{"formula": "BeCdGe2P4", "sg": "I-4", "xc": "r2SCAN meta-GGA", "calculated density [g cm⁻³]": 4.08, "energy above the convex hull of competing phases [meV/atom]": 44, "E_coh [eV per atom]": 3.48}
{"formula": "Mg₆In₂N", "sg": "P4/mmm", "case": "Cᵢ", "xc": "r2SCAN meta-GGA", "binding energy of a single interstitial C atom [eV]": -1.20, "ΔV_rel(C_i) [Å3]": 3.5, "change in total magnetic moment of the cell on adding one C atom [Bohr magnetons]": 0.00}